Computed values

PBEsol gives the La_Ti defect in an MIM stack of orthorhombic Hf$_{0.5}$Zr$_{0.5}$O$_{2}$ between TiN(111) electrodes with an excess of 5.6 O/nm² (electrode plane in contact with the oxide, interface 1, first shell of 3 N + 3 O, defect coverage 6.3×10¹³ cm⁻²) (remark: one site in one model; the oxide holds a little charge at the Fermi level; only its sign was checked against measurements) an electron barrier shift (positive for an increase in effective work function) of 0.10 eV.
PBEsol gives an N vacancy in a stack of monoclinic HfO2(010) between TiN(001) electrodes with 3.7 more O per nm² (4.2 Å inside the electrode from interface 1, at a site bonded to 6 Ti, 9.4×10¹³ per cm²) (remark: one site in one model; includes a wider rearrangement of the stack; only its sign was checked against measurements) an electron barrier shift (positive for an increase in effective work function) of 0.09 eV.